DFT results

We ran r2SCAN with spin-orbit coupling on rhombohedral Au3Hg2Bi (No. 160) and found that its r2SCAN mean spin splitting at EF is 131 meV.

We ran r2SCAN with spin-orbit coupling on rhombohedral TaSeS (No. 160) and found that its r2SCAN mean spin splitting at EF is 206 meV.

When tetragonal BaPt2AuGe (No. 99) is calculated with r2SCAN with spin-orbit coupling, the r2SCAN mean spin splitting at EF is 127 meV.

When hexagonal BaAuSi (No. 187) is calculated with r2SCAN with spin-orbit coupling, the r2SCAN mean spin splitting at EF is 121 meV.

We ran r2SCAN with spin-orbit coupling on monoclinic BaLaPt4Ge4 (No. 6) and found that its r2SCAN mean spin splitting at EF is 48 meV.

When hexagonal HfNiBi (No. 186) is calculated with r2SCAN with spin-orbit coupling, the r2SCAN mean spin splitting at EF is 50 meV.

When trigonal Au3TlBi2 (No. 156) is calculated with r2SCAN with spin-orbit coupling, the r2SCAN mean spin splitting at EF is 169 meV.

We ran r2SCAN with spin-orbit coupling on TaMoTe4 (Pm) and found that its r2SCAN mean spin splitting at EF is 140 meV.

We ran r2SCAN with spin-orbit coupling on rhombohedral Li2MgIrGe (No. 160) and found that its r2SCAN mean spin splitting at EF is 273 meV.

When orthorhombic ScTaNi2Si2 (No. 31) is calculated with r2SCAN with spin-orbit coupling, the r2SCAN mean spin splitting at EF is 25 meV.

We ran r2SCAN with spin-orbit coupling on hexagonal Pd2PbSb (No. 187) and found that its r2SCAN mean spin splitting at EF is 74 meV.

When monoclinic Ta2ReSe6 (No. 8) is calculated with r2SCAN with spin-orbit coupling, the r2SCAN mean spin splitting at EF is 148 meV.

When rhombohedral LiPt2Bi3 (No. 160) is calculated with r2SCAN with spin-orbit coupling, the r2SCAN mean spin splitting at EF is 168 meV.

We ran r2SCAN with spin-orbit coupling on rhombohedral Ta2SbS4 (No. 160) and found that its r2SCAN mean spin splitting at EF is 69 meV.

When hexagonal NaPbBi (No. 187) is calculated with r2SCAN with spin-orbit coupling, the r2SCAN mean spin splitting at EF is 170 meV.

We ran r2SCAN with spin-orbit coupling on Au3TlGe (Amm2) and found that its r2SCAN mean spin splitting at EF is 87 meV.